- RbMgTlF₄ (No. 107), +1.2% isotropic strain within the (001) plane: PET-OMat-S (machine-learned potential) volume 17.4 Å³/atom
- Cs2KMoBrF5 (I4mm), +3% biaxial strain in the (001) plane, other dimensions held: CHGNet 0.3.0+D3(BJ) (machine-learned potential) lowest optical phonon at the zone centre (negative if imaginary) 14.17 cm⁻¹
- LaBiGa₂O₆ (No. 44): PBEsol (remark: without LO-TO splitting) highest zone-center phonon 681 cm-1
- AlBP₂ (No. 156), +1.5% axial strain along [11̄00] at fixed cross-section: r2SCAN energy relative to the unstrained cell 2.216 meV/atom, uniaxial stress, positive in tension 3.006 GPa